formula; system; functional; remark; thermochemical reaction threshold ΔE(0 K) [eV]
dissociation of an isolated TiClBr3 molecule into TiClBr2 and Br⁻ upon capture of a free electron; -; B2GP-PLYP-D3(BJ)//ωB97X-D3(BJ); not checked against measurements; 0.27
the gas-phase dissociative electron attachment e⁻ + InH3(NH3) → InH3⁻ + NH3; -; PBE0-D3(BJ)//ωB97X-D3(BJ); not checked against measurements; 0.14
dissociative ionization of gaseous C2HCl3 into CHClCCl + Cl⁺ + 2 e⁻ by electron impact; parent molecule: trichloroethylene; ωB97M-V//ωB97X-D3(BJ); -; 16.85
the gas-phase dissociative ionization e⁻ + InCl2I → InCl2⁺ + I + 2 e⁻; -; r2SCAN-D4//ωB97X-D3(BJ); not checked against measurements; 10.80
CdF⁻ formation by electron attachment to gas-phase CdF2 with loss of a neutral fluorine atom; -; CCSD(T)//ωB97X-D3(BJ); not checked against measurements; 2.24
gas-phase dissociative electron attachment e⁻ + ZnEt(SH) → ZnEt + SH⁻; -; PBE0-D3(BJ)//ωB97X-D3(BJ); not checked against measurements; 1.40
gas-phase dissociative ionization e⁻ + SiH3(tBu) → SiH3⁺ + tBu + 2 e⁻; -; ωB97M-V//ωB97X-D3(BJ); not checked against measurements; 11.35
gas-phase dissociative ionization e⁻ + CuCp(PF3) → CuCp⁺ + PF3 + 2 e⁻; -; r2SCAN-D4//ωB97X-D3(BJ); not checked against measurements; 9.73
dissociation of an isolated GaClI2 molecule into GaClI and I⁻ upon capture of a free electron; -; r2SCAN-D4//ωB97X-D3(BJ); not checked against measurements; -0.21
dissociative ionization of gaseous AlH2(OH) to AlH2⁺ + OH + 2e⁻ by electron impact; -; CCSD(T)//ωB97X-D3(BJ); not checked against measurements; 12.68
the gas-phase dissociative ionization e⁻ + NiCl2(PH3) → NiCl(PH3)⁺ + Cl + 2 e⁻; -; ωB97M-V//ωB97X-D3(BJ); not checked against measurements; 11.20
the gas-phase dissociative electron attachment e⁻ + FeI2(CO) → FeI(CO)⁻ + I; -; PBE0-D3(BJ)//ωB97X-D3(BJ); not checked against measurements; 0.81
gas-phase ion-pair formation e⁻ + IrMeF2 → IrMeF⁺ (rearranged) + F⁻ + e⁻; -; B2GP-PLYP-D3(BJ)//ωB97X-D3(BJ); not checked against measurements; 9.46
gas-phase dissociative ionization e⁻ + GaMe3(NCMe) → GaMe2(NCMe)⁺ + CH3 + 2 e⁻; NCMe: acetonitrile; r2SCAN-D4//ωB97X-D3(BJ); not checked against measurements; 7.76
non-resonant production of the Y⁺/I⁻ ion pair by electron impact on gaseous YI; -; B2GP-PLYP-D3(BJ)//ωB97X-D3(BJ); "not checked against measurements; a ground state's spin is unsure"; 7.07
the gas-phase dissociative electron attachment e⁻ + hfac → CF3CCHC(O)CF3 + O⁻; parent molecule: the neutral radical of the hexafluoroacetylacetonato ligand; r2SCAN-D4//ωB97X-D3(BJ); not checked against measurements; 3.91